Computed values

[DFT (PBEsol)] InGa2PSb2 (space group P3m1): theoretical density = 5.326 g/cm3, mean nearest-neighbour distance = 2.531 Å, length of lattice vector a = 4.271 Å, unit-cell parameter c = 10.43 Å, average distance from P to its 4 nearest neighbors = 2.531 Å
[DFT (r2SCAN)] LaLu2AlO6 (space group R3): theoretical density = 7.731 g/cm3, mean nearest-neighbour distance = 2.049 Å, length of lattice vector a = 5.560 Å, unit-cell parameter c = 14.73 Å, average distance from Lu to its 6 nearest neighbors = 2.230 Å
[DFT (PBEsol)] Mg2ZnCuO4 (space group P-6m2), superlattice, 1/1 stacking: theoretical density = 4.545 g/cm3, mean nearest-neighbour distance = 2.014 Å, length of lattice vector a = 3.489 Å, unit-cell parameter c = 8.370 Å, average distance from Zn to its 5 nearest neighbors = 2.057 Å, average distance from Cu to its 5 nearest neighbors = 2.034 Å
[DFT (PBEsol)] hcp Pt (space group P63/mmc): theoretical density = 21.50 g/cm3, mean nearest-neighbour distance = 2.724 Å, length of lattice vector a = 2.724 Å, unit-cell parameter c = 4.691 Å, average distance from Pt to its 12 nearest neighbors = 2.774 Å [measured: Pt (fcc, Fm-3m): density = 21.47 g/cm³]
[DFT-LDA] ZrTiMo2N4 (space group Pmm2), superlattice, 2/2 stacking: theoretical density = 8.058 g/cm3, mean nearest-neighbour distance = 2.122 Å, length of lattice vector a = 2.915 Å, b = 5.425 Å, unit-cell parameter c = 10.09 Å, average distance from Ti to its 6 nearest neighbors = 2.167 Å
[DFT (PBE)] ScNb (space group P-3m1), 4 + 4 superlattice: theoretical density = 5.380 g/cm3, mean nearest-neighbour distance = 2.967 Å, length of lattice vector a = 3.193 Å, unit-cell parameter c = 19.28 Å, average distance from Sc to its 12 nearest neighbors = 3.194 Å, average distance from Nb to its 12 nearest neighbors = 3.036 Å
[DFT (PBEsol)] Y2AlGaN4 (space group P3m1), superlattice, 1/1 stacking: theoretical density = 4.778 g/cm3, mean nearest-neighbour distance = 1.999 Å, length of lattice vector a = 3.491 Å, unit-cell parameter c = 10.88 Å, average distance from Ga to its 4 nearest neighbors = 2.040 Å, average distance from Al to its 4 nearest neighbors = 2.016 Å
[DFT (r2SCAN)] InAlSbAs (space group P3m1), superlattice, 2/2 stacking: theoretical density = 4.871 g/cm3, mean nearest-neighbour distance = 2.604 Å, length of lattice vector a = 4.320 Å, unit-cell parameter c = 14.28 Å, average distance from As to its 4 nearest neighbors = 2.607 Å, average distance from Sb to its 4 nearest neighbors = 2.712 Å